At the PBEsol level, Hf2SiGeO8 [Fmm2] (remark: doubtful: the cell and its end members may not have kept one structure) shows a mixing energy relative to HfSiO4 and HfGeO4 in the Fmmm structure of -1.042 meV per atom.